DFT results

formula, space group, functional, result
Na3CrNp2S6, #12, DFT-r2SCAN, mean Bader charge (Na) 0.86 e; mean Bader charge (Cr) 1.40 e; mean Bader charge (Np) 1.88 e; mean Bader charge (S) -1.29 e
Li3Ni2PtO6, C2/m, r²SCAN+U, plasma frequency 1.48 eV; rms Fermi velocity 1.21 ×10⁵ m/s; resistivity times mean free path 29.1 ×10⁻¹⁶ Ω m²; lowest plasma frequency 1.25 eV; highest plasma frequency 1.60 eV; resistivity times mean free path along best axis 24.4 ×10⁻¹⁶ Ω m²
SrZn2Ge2, I4/mmm, DFT-r2SCAN, states at the Fermi level 0.32 per eV per atom
Ba2FeRhO6, #225, r²SCAN+U, states at the Fermi level per eV per atom of its element (Ba 5d) 0.047; states at the Fermi level per eV per atom of its element (Fe 3d) 0.13; states at the Fermi level per eV per atom of its element (Rh 4d) 1.25; states at the Fermi level per eV per atom of its element (O 2p) 0.21